## monoclinic RhMn$_{2}$NiSe$_{8}$ (space group C2/m, No. 12)
r²SCAN+rVV10 results
remark: not the ground state
density of states within about 0.4 eV of the Fermi energy: 0.363 states/eV per atom
spin polarization ratio near the Fermi energy: 17.14 %
VRH shear modulus G: 20.46 GPa
Young's modulus (Voigt–Reuss–Hill average): 53.79 GPa
maximum local spin moment: 3.320 μ_B
ΔE$_{mix}$ vs. P$\bar{3}$m1 RhNi$_{3}$Se$_{8}$ and P$\bar{3}$m1 RhMn$_{3}$Se$_{8}$: 16.91 meV/atom

## rhombohedral V$_{2}$Ru$_{3}$Fe$_{3}$ (space group R3m, No. 160), osmium replacing iron (Os$_\text{Fe}$) (next to 1 Fe, 7 Ru and 6 V), substituted fraction x = 1/12
OFR2 results
density of states within about 0.4 eV of the Fermi energy: 0.813 states/eV per atom
spin polarization ratio near the Fermi energy: -1.82 %
net spin magnetization integrated over the cell: 30.67 μ_B
maximum local spin moment: 2.887 μ_B

## monoclinic Sn$_{3}$Ge$_{7}$Si$_{6}$ (space group Cm, No. 8), neutral vacancy on the tin sublattice (V$_\text{Sn}$) (site 3 of 3), 32-atom supercell
HISS results
density of states within about 0.4 eV of the Fermi energy: 0.093 states/eV per atom

## rhombohedral SrCa$_{2}$Zn$_{2}$Ga$_{2}$ (space group R$\bar{3}$m, No. 166), neutral vacancy on the zinc sublattice (V$_\text{Zn}$), 28-atom supercell
r2SCAN results
density of states within about 0.4 eV of the Fermi energy: 0.400 states/eV per atom

## orthorhombic TaIrSi (space group Pnma, No. 62), silver replacing tantalum (Ag$_\text{Ta}$), substituted fraction x = 1/8
PBEsol results
density of states within about 0.4 eV of the Fermi energy: 0.414 states/eV per atom

## orthorhombic YTa$_{2}$N$_{4}$ (space group Cmcm, No. 63), arsenic replacing nitrogen (As$_\text{N}$) (next to 3 Ta and 2 Y), substituted fraction x = 1/24
PBEsol results
density of states within about 0.4 eV of the Fermi energy: 0.181 states/eV per atom

## trigonal MnHfAs$_{2}$ (space group P$\bar{3}$m1, No. 164), neutral vacancy on the hafnium sublattice (V$_\text{Hf}$), 32-atom supercell
PBEsol results
density of states within about 0.4 eV of the Fermi energy: 0.539 states/eV per atom
spin polarization ratio near the Fermi energy: -1.66 %
net spin magnetization integrated over the cell: 26.19 μ_B
maximum local spin moment: 3.292 μ_B

## monoclinic Ba$_{5}$Sr$_{5}$Mg$_{2}$ (space group C2/m, No. 12)
r²SCAN+rVV10+SOC results
density of states within about 0.4 eV of the Fermi energy: 1.331 states/eV per atom

## L12 VCo$_{3}$, niobium replacing cobalt (Nb$_\text{Co}$), substituted fraction x = 1/24
HSE03 results
density of states within about 0.4 eV of the Fermi energy: 0.441 states/eV per atom

## trigonal IrSn (space group P$\bar{3}$m1, No. 164), tungsten replacing tin (W$_\text{Sn}$), substituted fraction x = 1/18
r2SCAN results
density of states within about 0.4 eV of the Fermi energy: 0.392 states/eV per atom

## hexagonal BaIr$_{2}$Ga$_{9}$ (space group P6/mmm, No. 191), neutral vacancy on the iridium sublattice (V$_\text{Ir}$), 24-atom supercell
MS-B86bl results
density of states within about 0.4 eV of the Fermi energy: 0.332 states/eV per atom

## YSc2Al (space group P4/mmm), neutral Sc-on-Al antisite, 32-atom cell
LDA results
density of states within about 0.4 eV of the Fermi energy: 1.293 states/eV per atom

## IrRh5Pt4 (space group P4/mmm), Au substituting for Rh (site 1 of 3), 5% Au
r2SCAN results
density of states within about 0.4 eV of the Fermi energy: 1.427 states/eV per atom

## monoclinic WAl$_{3}$ (space group C2/m, No. 12), neutral vacancy on the aluminum sublattice (V$_\text{Al}$) (site 1 of 6), 32-atom supercell
PBEsol results
density of states within about 0.4 eV of the Fermi energy: 0.366 states/eV per atom

## monoclinic TaWMo$_{2}$N$_{4}$ (space group C2, No. 5), neutral carbon at an interstitial site (C$_\text{i}$), 24-atom supercell
MS1 results
density of states within about 0.4 eV of the Fermi energy: 0.387 states/eV per atom

## triclinic Ta$_{6}$SbAs$_{8}$P$_{3}$ (space group P1, No. 1), near configuration
r2SCAN results
density of states within about 0.4 eV of the Fermi energy: 0.134 states/eV per atom

## rhombohedral Mg$_{2}$In$_{3}$MnS$_{8}$ (space group R$\bar{3}$m, No. 166), calcium replacing magnesium (Ca$_\text{Mg}$), substituted fraction x = 1/4
r²SCAN+rVV10 results
density of states within about 0.4 eV of the Fermi energy: 0.122 states/eV per atom
spin polarization ratio near the Fermi energy: 99.72 %
net spin magnetization integrated over the cell: 8 μ_B
maximum local spin moment: 4.341 μ_B

## rhombohedral Ir$_{2}$Co$_{5}$ (space group R$\bar{3}$m, No. 166), rhodium replacing cobalt (Rh$_\text{Co}$) (site 2 of 3), x_Rh = 20%
MS-PBEl results
density of states within about 0.4 eV of the Fermi energy: 1.062 states/eV per atom
spin polarization ratio near the Fermi energy: -32.77 %
net spin magnetization integrated over the cell: 9.235 μ_B
maximum local spin moment: 2.037 μ_B

## USbTe (space group P4/nmm), neutral U vacancy, 24-atom cell
HSE06 results
density of states within about 0.4 eV of the Fermi energy: 0.371 states/eV per atom
spin polarization ratio near the Fermi energy: 40.32 %
maximum local spin moment: 2.601 μ_B

## rhombohedral Ir$_{2}$CuAl$_{4}$ (space group R$\bar{3}$m, No. 166), neutral vacancy on the copper sublattice (V$_\text{Cu}$), 49-atom supercell
TASK results
density of states within about 0.4 eV of the Fermi energy: 0.241 states/eV per atom

## CsCl-type MnPd
r2SCAN results
density of states within about 0.4 eV of the Fermi energy: 0.481 states/eV per atom
maximum local spin moment: 4.287 μ_B
expt.: MnPd (P4/mmm): ordered moment = 4.4 μB (for Mn, neutron diffraction)

## hexagonal Pt$_{3}$Ag (space group P$\bar{6}$m2, No. 187)
HISS results
density of states within about 0.4 eV of the Fermi energy: 0.594 states/eV per atom

## rhombohedral Mg$_{2}$Ni$_{3}$B (space group R$\bar{3}$m, No. 166), neutral boron antisite on the nickel site (B$_\text{Ni}$), 24-atom supercell
PBEsol results
density of states within about 0.4 eV of the Fermi energy: 0.414 states/eV per atom

## B2 YIn, neutral yttrium antisite on the indium site (Y$_\text{In}$), 32-atom supercell
r²SCAN+SOC results
density of states within about 0.4 eV of the Fermi energy: 0.706 states/eV per atom